Computed values

Task: estimate the r²SCAN ΔSCF on r²SCAN+rVV10 geometries result for an O atom (in MoO2; bonded to Mo; one of 2 alike) of the adsorbed product of the step MoO2Cl* → MoO2* + Cl* (earlier: MoO2Cl2 dissociates at its bond to Cl) on bare Pt(111) (coverage 0.94 per nm²) (remark: its lab check passed, but had no case like this; the program warned about the relaxation's electronic state; the product may have lower forms).
Answer: BE(O 1s) relative to the Fermi edge with single-line experimental calibration 529.05 eV

Q: What does ωB97X-D3(BJ) give for the gas-phase addition RuO4 + H2 → RuH(O)3(OH) (remark: a species has a lower, rearranged form)?
A: The change in entropy from reactants to products at 298 K and 1 bar is -98.0 J/(mol K) and the ΔZPE of reaction is 23.7 kJ mol⁻¹.

Q: What does DFT (r2SCAN) give for a near-interface Si dangling bond backed by three O, SiO2 on Si0.5Ge0.5(001) strained to Si (3.6 Å into the amorphous SiO2 from interface 2, total charge 0, reaction: Si• + H2O → Si-OH + H) (remark: one path at one site in one model; an end point may not be fully relaxed; the path dips below its start; not checked against measurements)?
A: The initial-state energy relative to the isolated neutral dangling bond and gas-phase H2O is -0.33 eV.

Task: estimate the optB88-vdW//rev-vdW-DF2 result for *HCOOH → *HCOO + *H on CO*-precovered Rh(111), 9.9 CO* nm⁻² (periodic surface cell of 1.01 square nanometres) (remark: not checked against measurements).
Answer: reaction energy with each species adsorbed separately 0.29 eV

Task: estimate the DFT (r2SCAN) result for the Ir vacancy on fcc Ir(311) (in a larger cell of 165 sites, ideal cut) (remark: not checked against measurements).
Answer: formation energy relative to the bulk 0.61 eV

Task: estimate the LAK with a full core hole on r²SCAN geometries result for an O atom (neighbours Ga at 1.93 Å (which has 5 O), Zn at 1.94 Å (4 O), Zn at 2.13 Å (5 O), In at 2.16 Å (6 O)) in amorphous form of InGaZnO4 (quenched structure 6, no defects, broadening of 1 eV, energy axis shifted so the ZnO peak matches experiment) (remark: not checked against measurements; a learned potential made the glass).
Answer: O K-edge absorption cross section at the 1st of 3 peaks 1.07 Mb, cross section at the 2nd of 3 maxima in the O K-edge NEXAFS 0.68 Mb and peak absorption cross section σ_peak at the oxygen K edge (3rd peak out of 3) 0.56 Mb

Task: estimate the hybrid DFT (HSE06) result for monoclinic (P21/c) HfO2 with La on 12.5% and Ge on 6.25% of cation sites and compensating vacancies on 3.12% of O sites (σ = 0, single SQS configuration, Hf26La4Ge2O62) (remark: not checked against measurements; the monoclinic phase is strongly distorted).
Answer: direction-averaged optical permittivity 4.20

Task: estimate the r²SCAN+rVV10 result for Ti(NMe2)4 adsorbed on β-Si3N4(0001) with 6.0 OH and 6.0 NH per nm² (coverage 0.67 per nm², intact) (remark: the surface is metastable, as it has a lower form; at best metastable, as a reacted form is lower in r2SCAN+rVV10).
Answer: net Bader charge of the adsorbate 0.14 e and change in vacuum level on adsorption -1.25 eV